Simulation summary

According to r2SCAN, tetragonal Fe3MnZr2Hf2 (P4mm) (superlattice with 2/2 periodicity) has a net moment of 0.58 μB/atom. At the LDA (VWN) level, hexagonal WReTe4 (P-6m2) (superlattice with 1/1 periodicity) shows a net moment of 0.00 μB/atom. According to SCAN, cubic NbRuSrBaO6 (F-43m) (superlattice with 1/1 periodicity) has a net moment of 0.00 μB/atom. At the optPBE-vdW level, cubic IrFeTi2 (Fm-3m) shows a net moment of 0.21 μB/atom. At the LDA level, orthorhombic MnRb2Br2Cl2 (Cmm2) (superlattice with 2/2 periodicity) (remark: not the ground state) shows a net moment of 0.71 μB/atom. At the HSE06 level, tetragonal Ni4Co4N (I4/mmm) (superlattice with 1/1 periodicity) shows a net moment of 1.12 μB/atom. At the PBEsol level, Au2MnRhS4 (P2) (1 + 1 superlattice) shows a net moment of 0.25 μB/atom. According to AM05, tetragonal Ru2CoSb (P4/mmm) (remark: not the ground state) has a net moment of 0.46 μB/atom. At the LDA (VWN) level, tetragonal SmOBr (P4/nmm) shows a net moment of 1.67 μB/atom. According to r2SCAN, CeAuSi (P63mc) has a net moment of 0.33 μB/atom. According to LDA, cubic FeCu3Se4 (P-43m) has a net moment of 0.38 μB/atom. According to LC-ωPBE, monoclinic GdKSeS (P2/m) has a net moment of 1.75 μB/atom. According to HSE06, tetragonal CrInFCl2 (P4/mmm) has a net moment of 0.80 μB/atom. According to r2SCAN, Cs2NiRhS4 (P2/c) (2 + 2 superlattice) has a net moment of 0.12 μB/atom. At the HSE06 level, HfCo4Zn (F-43m) (remark: doubtful) shows a net moment of 1.09 μB/atom. At the r2SCAN level, monoclinic CoCr3NbTa (P2/m) (superlattice with 1/1 periodicity) shows a net moment of 0.47 μB/atom. At the PBEsol level, orthorhombic Ni3Co3Ir2 (Pmm2) (superlattice with 1/1 periodicity) shows a net moment of 0.97 μB/atom. According to LDA, Fe2Pd4CuAg (P4/mmm) (1 + 1 superlattice) has a net moment of 0.86 μB/atom. At the rMS-RPBEl level, orthorhombic AgNiCo4 (Amm2) shows a net moment of 1.30 μB/atom. According to HSE06, orthorhombic Eu2Ca2As2O (Cmm2) (superlattice with 2/2 periodicity) has a net moment of 2.00 μB/atom. At the PBEsol+SOC level, Ce2AgAuGe2 (P3m1) (1 + 1 superlattice) shows a net moment of 0.32 μB/atom. At the TM level, Rh6CoNi (P4/mmm) (1 + 1 superlattice) shows a net moment of 0.63 μB/atom. At the PBEsol+SOC level, CoNiSi2 (P21/m) (2 + 2 superlattice) shows a net moment of 0.07 μB/atom. According to r2SCAN+D3(BJ), trigonal TiHfBr3Cl3 (P31m) (superlattice with 3/3 periodicity) (remark: doubtful: the k-mesh, or the interpolation on it, may be too coarse) has a net moment of 0.08 μB/atom.